Calculated properties

Sb₂SeTe₂ (R3m), ultrathin sheet, 3-layer-thick film
functional: r2SCAN+rVV10
remark: doubtful
electron affinity χ: 5.40 eV

K₂MgCrF₆ (I4/mmm)
functional: GGA-PBE
formation energy per atom: -2.86 eV per atom

L10 MnGa (P4/mmm), Mo substituting for Mn, under +1.5% of biaxial strain in the (001) plane, 25% Mo
functional: AM05
electronic density of states near the Fermi level (within about 0.4 eV): 0.584 states/eV per atom
spin polarization near the Fermi level: -13.60 %
net spin magnetisation per cell: 8.737 μB
maximum local spin moment: 2.769 μB

ferroelectric lithium tantalate, Nb dopant on a Ta site (Nb_Ta), 1 in every 8 substituted
functional: GGA-PBE
unit-cell parameter a: 5.192 angstrom
cell length c: 13.93 angstrom
doped-site bond distance d_avg, averaged over the 6 nearest neighbours: 2.011 angstrom
change in cell volume per atom: 0.019 %

Li2ReCl6, neutral Li vacancy in a sheet, 36-atom cell
functional: GGA-PBE
net spin magnetisation per cell: 11 μB
maximum local spin moment: 2.206 μB

GaAlN₂ (P3m1), (112̄0) slab, 7.9-Å-thick slab
functional: DFT-LDA
electron affinity χ: 3.98 eV

corundum-type In2O3 (R-3c), (0001) surface, 4.8 Å film
functional: GGA-PBEsol
ionization potential (IP): 5.64 eV
experimental value: In2O3 (Ia-3): ionisation energy 8.15 eV

SbAs₇S₁₂ (Pm)
functional: PBE+D3(BJ)
atomic volume: 21.1 Å3/atom

Si₂CGe (P3m1)
functional: LAK
remark: doubtful
electronic density of states near the Fermi level (within about 0.4 eV): 0.104 states/eV per atom

antimony(III) selenide (Pnma), ultrathin sheet, 2-layer-thick film
functional: r2SCAN0
calculated smallest valence-to-conduction band gap at the same k-point: 2.078 eV
experimental value: bulk Sb2Se3 (orthorhombic, Pnma): smallest direct gap 1.17 eV (298 K)

NbMoReS6, neutral S vacancy (next to 2 Mo and 1 Nb) in a sheet, 27-atom cell, from the pure elements
functional: PET-OMAD-S (machine-learned potential)
defect formation enthalpy ΔHf: 2.82 eV

TaWS4 (Pmma)
functional: PBE+D3(BJ)
electronic density of states near the Fermi level (within about 0.4 eV): 0.405 states/eV per atom
GH: 38.88 GPa
Hill-averaged Young's modulus: 96.11 GPa
Poisson's ratio from the Hill-averaged bulk and shear moduli: 0.236

PbSnO2 (P4/nmm), sheet, 4 layers
functional: revPBE+D3(BJ)
cleavage energy: 0.70 J/m2

tetragonal iron monotelluride, ultrathin sheet, 3-layer-thick film
functional: rev-vdW-DF2
electronic density of states near the Fermi level (within about 0.2 eV): 0.665 states/eV per atom
spin polarization near the Fermi level: 10.73 %
maximum local spin moment: 2.032 μB

barium iron tantalate (P4/mmm), H dopant on an O site (H_O) (next to 2 Fe), x_H = 4.17%
functional: DFT-LDA
electronic density of states near the Fermi level (within about 0.4 eV): 0.279 states/eV per atom
spin polarization near the Fermi level: -49.32 %

Ni₆SiSe₂ (I4mm)
functional: GGA-PBEsol
electronic density of states near the Fermi level (within about 0.2 eV): 0.559 states/eV per atom

magnesium orthogermanate (P3̄m1), neutral interstitial Li atom (Liᵢ), 28-atom cell, chemical potentials of the pure elements
functional: MACE-MPA-0 (machine-learned potential)
defect formation enthalpy ΔHf: -1.11 eV

WMoGeSi₃ (Amm2)
functional: r2SCAN+rVV10
remark: doubtful: it includes the strain energy of another functional's geometry
formation energy per atom: -0.29 eV per atom

Hf3ZrO8 (P1)
functional: GGA-PBEsol
density: 9.518 g/cm³
⟨dNN⟩: 2.057 angstrom
unit-cell parameter a: 5.012 angstrom
lattice constant b: 5.034 angstrom
cell length c: 5.218 angstrom
average distance d_avg from Hf to the 7 nearest atoms: 2.134 angstrom

Rb₄SrMgZn₂F₁₂ (I4/mmm)
functional: revPBE+D3(BJ)
remark: doubtful
harmonic average of the effective mass of holes over crystal directions: 1.401 m_0

Fe3CoB2 (Fmm2), (110) surface, 7.2 Å film
functional: DFT-LDA
calculated band gap: 0.00 eV

Si₇CGe₆ (R3m), neutral Si vacancy (V_Si) (site 3 of 7), 42-atom cell, chemical potentials of the pure elements
functional: PET-OMAD-S (machine-learned potential)
defect formation enthalpy ΔHf: 0.84 eV

LuNaSSe (I4₁md), neutral Na antisite on the Lu site (Na_Lu), 32-atom cell, chemical potentials of the pure elements
functional: PBE+rVV10L
remark: doubtful: it includes the strain energy of another functional's geometry
defect formation enthalpy ΔHf: 4.94 eV

In₄GaSc₃N₈ (P3m1), neutral N vacancy (V_N) (site 7 of 8), simulation box of 48 atoms
functional: r²SCAN
mean outward relaxation of the nearest neighbours around the defect: 0.084 angstrom
largest displacement of a host atom: 0.194 angstrom

fluorite-type nickel disilicide
functional: DFT-LDA
unit-cell parameter a: 5.355 angstrom
experimental value: a = 5.395 Å (fluorite)

CoNi (R3̄m), (112̄0) slab, 3.7-Å-thick slab
functional: r2SCAN+rVV10
remark: doubtful
spin polarization near the Fermi level: -72.09 %

Zn₃S₂Se (P3m1), neutral Se vacancy (V_Se) (site 1 of 2), 36-atom cell, chemical potentials of the pure elements
functional: r²SCAN
defect formation enthalpy ΔHf: 3.63 eV

Sb₄S₃SeTe₂ (Pm), ultrathin sheet, thickness 1 layer
functional: r2SCAN+D4
remark: doubtful
ionization potential (IP): 5.31 eV

FeNiB₂ (Pmc2₁)
functional: DFT-LDA
remark: doubtful
electronic density of states near the Fermi level (within about 0.2 eV): 0.211 states/eV per atom

AlIn₃P₂AsSb (Pm)
functional: GGA-PBEsol
formation energy per atom: -0.17 eV per atom

TiNbO4 (Cmmm), (100) surface, 9.9 Å film
functional: GGA-PBEsol
WF: 4.80 eV

SnGeSi₂O₈ (Pm)
functional: r²SCAN
calculated maximum bandgap in the neighbourhood of the Fermi energy: 3.151 eV
calculated energy gap between occupied and unoccupied states: 3.151 eV